Computed values

r²SCAN run on PrOsGe (P4/nmm), (001) surface finished: surface formation energy = 0.52 J m⁻²
r²SCAN run on AcB4O6N (#31), (1 1 0) face finished: surface formation energy = 0.98 J m⁻²
r²SCAN+rVV10 run on NaLu3C (#164), (0001) face finished: surface formation energy = 0.58 J m⁻²
r²SCAN run on TmPtP (#187), (11-22) face finished: surface formation energy = 1.30 J m⁻²
GGA-PBE run on Sc2ZrAl (#139), (1 0 1) face finished: surface formation energy = 1.50 J m⁻²
r²SCAN run on ZrCuAu2 (#225), (3 1 1) face finished: surface formation energy = 1.46 J m⁻²
r²SCAN+rVV10 run on KPtGe2As (#107), (0 0 1) face finished: surface formation energy = 0.68 J m⁻²
r²SCAN run on Mg10Pd9Au2 (#139), (0 0 1) face finished: surface formation energy = 1.02 J m⁻²
r²SCAN run on RbPd5Pb3 (#123), (0 0 1) face finished: surface formation energy = 0.28 J m⁻²
r²SCAN run on MoB2P4 (#160), (01-12) face (remark: may be polar) finished: surface formation energy = 1.97 J m⁻²
GGA-PBE run on RbBaPt4 (#216), (1 1 0) face finished: surface formation energy = 0.81 J m⁻²
GGA-PBE run on ThNi2 (#139), (0 0 1) face, ISPIN = 1 finished: surface formation energy = 0.81 J m⁻²
GGA-PBE run on KCu2Se2 (#139), (1 0 1) face finished: surface formation energy = 0.29 J m⁻²
r²SCAN+rVV10 run on CuPO4 (C2/c), (110) surface (remark: may be polar) finished: surface formation energy = 1.12 J m⁻²
GGA-PBE run on La3Bi (#221), (1 1 0) face finished: surface formation energy = 0.80 J m⁻²
r²SCAN run on LiMgPtSn (#216), (1 1 1) face finished: surface formation energy = 0.84 J m⁻²
r²SCAN+rVV10 run on Y2CuO2I3 (#11), (0 0 1) face finished: surface formation energy = 0.15 J m⁻²
r²SCAN run on ThOsSi3 (I4mm), (105) surface finished: surface formation energy = 1.74 J m⁻²
r²SCAN+rVV10 run on indium monochloride (InCl) (#129), (0 0 1) face finished: surface formation energy = 0.14 J m⁻²
GGA-PBE run on LaNi (#63), (0 1 0) face, ISPIN = 1 finished: surface formation energy = 0.59 J m⁻²
r²SCAN run on Al2Hf5N8 (#164), (0001) face finished: surface formation energy = 0.66 J m⁻²
r²SCAN run on La3Mg3Ni2Au (P-6), (21-31) surface, no spin finished: surface formation energy = 1.00 J m⁻²
GGA-PBE run on Th2Sn (P63/mmc), (0001) surface finished: surface formation energy = 1.20 J m⁻²
r²SCAN run on Sr2Pd2Tl (#71), (1 1 2) face finished: surface formation energy = 0.65 J m⁻²